## gaseous Pd(NH2)(hfac), name: amido(hexafluoroacetylacetonato)palladium
ωB97X-D3(BJ) results
interatomic distance d(Pd-N): 1.890 Å
shortest Pd–O bond length (central atom to ligand): 2.007 Å
longest center-to-ligand Pd–O distance: 2.064 Å
smallest angle subtended at palladium by its nitrogen and oxygen neighbours: 99 °
maximum N-Pd-O angle: 168 °
O-Pd-O bond angle: 92 °

## amorphous InGaZnO4 of low density (5.53 g/cm³), O atom (neighbours Zn at 2.01 Å (which has 4 O), Zn at 2.10 Å (4 O), In at 2.13 Å (4 O), In at 2.28 Å (6 O); 2.85 Å from the defect) at an O vacancy (charge 0; the missing O was bonded to 1 In, 1 Ga and 2 Zn; nearest metals Ga at 1.6 Å, Zn at 1.8 Å, In at 2.2 Å, Zn at 2.6 Å and Ga at 3.5 Å), 1 eV broadening, energy scale calibrated to ZnO's measured peak
r2SCAN with a full core hole results
remark: not checked against measurements; a learned potential made the glass
maximum cross-section σ_max of the 1st of 4 O K-edge absorption peaks: 0.82 Mb
O K-edge XAS intensity at the top of peak 2 of 4 (as a cross section): 1.10 Mb
O K-edge XANES peak cross-section (peak 3 of 4): 0.73 Mb
maximum cross-section of the 4th of 4 peaks in the O K-edge absorption spectrum: 0.43 Mb

## (0001)-oriented wurtzite Al0.67Sc0.33N between short-circuited titanium-terminated TiN(111) electrodes, 8 cation planes thick, ordered alloy with zigzag chains of the rarer cation, rock-salt TiN strained to fit the film, abrupt single-domain model, with Sc in place of all the outermost cations at its top interface, polarized away from the top interface
r2SCAN+rVV10 results
remark: not checked against measurements; the electrode is strained by up to 5.6%; carriers spilled into the film in r2SCAN+rVV10, so barriers and fields reflect a pinned band edge, not the interface
fraction of the bulk out-of-plane polarization retained at the center of the film: 112 %

## Mo((CH3)3CN)2Cl2(ads) → Mo((CH3)3CN)2Cl(ads) + Cl(ads) on the Mo(110) surface precovered with 14.3 Zn atoms per nm², 1.75 nm² surface supercell
rev-vdW-DF2 results
TS Mo···Cl distance (bond cleavage): 2.98 Å
TS imaginary mode frequency with a frozen slab (absolute value): 34 cm⁻¹
net Bader charge on the adsorbate in the activated complex: -0.86 e
zero-point vibrational energy correction to the forward reaction barrier: 0.00 eV